Calculated properties

Crystal  System  Functional  Remark  Net Mo growth per cycle (200 °C) [atoms/nm²]
thermal ALD of Mo on Mo(110) from MoH2(EtCp)2, then O2, then CH3OH  doses: 10 Pa for 2 s then 100 Pa for 10 s then 100 Pa for 10 s, with 5 s purges  a mean-field microkinetic model on optB88-vdW//rev-vdW-DF2 (worse than guessing on published processes)  this model missed its lab check; the precursor already loosens a ligand as it lands; the model has no sink for the precursor's carbon, so any that stays limits growth; saturation is unsure, as dense layers rebuild the surface; self-limited growth; not yet steady  0.97